When AsSe2 (C2) is calculated with r2SCANh, of the electrons alone, at long wavelengths, the Δn is 0.781 and the optical index n is 2.650.
We ran r2SCANh, of the electrons alone, at long wavelengths on cesium pentatitanate (Cs2Ti5O11) (C2/m) and found that its Δn is 0.296 and its optical index n is 1.928.